Simulation summary

Al₃InSb₃N [R3m] by MACE-MPA-0 (machine-learned potential) → volume 24.8 Å³ per atom
MgHgCd2Te4 [I-4] by MACE-MPA-0 (machine-learned potential) → volume 36.4 Å³ per atom